asymmetric 43.2° grain boundary (5 -8 4)/(-10 -2 1) (Σ35) in bcc W / LAK + Landauer transport (remark: the same calculation in r2SCAN missed its lab check) / specific resistance: 1.79 fΩ m² / mean electron reflection probability (incident from the (5 -8 4) grain): 56.0 % / mean electron reflection probability (incident from the (-10 -2 1) grain): 58.6 % / Landauer conductance per area: 0.3201 ×10¹⁵ S/m²
hydroxyl-terminated monoclinic HfO2 (-111) (terminal OH: 2.3 nm⁻², bridging OH: 2.3 nm⁻², H2O: 2.3 nm⁻²), O atom (in CHO2; bonded to C; accepting 3 H bonds from O) of reacted HCOOH (split into CHO2 (on Hf) and H (on O)), adsorbate coverage of 0.76 per nm² / r²SCAN ΔSCF on r²SCAN+rVV10 geometries (remark: not checked against measurements; other products may be lower) / core-level O 1s binding-energy shift (relative to O bonded to C in gaseous HCOOH): -1.98 eV / initial-state part of the O 1s shift (relative to O bonded to C in gaseous HCOOH): -0.07 eV / final-state (screening) part of the O 1s shift (relative to O bonded to C in gaseous HCOOH): -1.91 eV
CH3 adsorbed on Ru(0001) precovered with 13.8 CH per nm², 1.02 nm² cell / optB88-vdW//rev-vdW-DF2 (remark: the same calculation in rev-vdW-DF2 missed its lab check on clean surfaces) / adsorption energy (negative if bound): -0.80 eV / change in adsorption energy from the clean surface (positive if weaker): 1.54 eV
low-density amorphous InGaZnO4 (5.53 g/cm³), O atom (bonded to 2 In and 1 Zn at 1.79 to 2.12 Å), melt-quench model no. 3, without defects / r²SCAN (remark: such values missed their lab check; a learned potential made the glass) / quadrupole coupling C_Q of ¹⁷O: 4.84 MHz / field-gradient asymmetry η: 0.10
substitutional F on the O site in amorphous In-Ga-O (In:Ga = 3:1), on O site, pre-defect bond distances 2.01 Å to Ga and 2.07/2.08/2.28 Å to In, EC − EF = 0, w.r.t. ½F2 and ½O2 / r²SCAN (remark: a learned potential made the glass; not checked against measurements; one site in one model) / formation energy (charge +1): -1.13 eV
interstitial H in amorphous In-Ga-Zn oxide (In:Ga:Zn = 1:3:2), 168-atom sample no. 2, Fermi level at the conduction band minimum, against ½H2 / HSE06 (relaxed in HSE06) (remark: a learned potential made the glass; not checked against measurements) / formation energy at the most stable site (charge +1): -0.67 eV / formation energy at the most stable site (charge -1, counting only the hydride at -1): 0.52 eV
BuSH adsorbed on Ir(111), with a quarter layer of O in fcc hollows (2×2), non-dissociative adsorption, θ = 0.98 nm⁻² / r²SCAN+rVV10 (remark: not checked against measurements) / adsorption energy (negative if bound): -2.05 eV
thermal ALD of MoSi2 on Si-terminated tetragonal MoSi2(112) using Mo(C6H6)2 and then SiH2I2, doses: 10 Pa for 2 s then 100 Pa for 10 s, with 5 s purges / a mean-field microkinetic model on optB88-vdW//rev-vdW-DF2 (worse than guessing on published processes) (remark: this model missed its lab check; the model has no sink for the precursor's carbon, so any that stays limits growth; some by-products' volatility is assumed; saturation is unsure, as dense layers rebuild the surface) / lowest temperature of the ALD window (scanned from 50 to 400 °C): 375 °C